First-principles data

amorphous Ga2O3 (a-Ga2O3), Ga atom (bonded to 5 O at 1.90 to 2.00 Å), no defects, quench #3 by r2SCAN (remark: such values missed their lab check; a learned potential made the glass) → ⁷¹Ga C_Q 13.2 MHz, quadrupole asymmetry parameter η 0.77
amorphous indium gallium oxide with an atomic In:Ga ratio of 3:1, Ga atom (bonded to 5 O at 1.87 to 2.26 Å), no defects, quench #1 by LAK on r²SCAN geometries (remark: such values missed their lab check; a learned potential made the glass) → ⁷¹Ga C_Q -7.3 MHz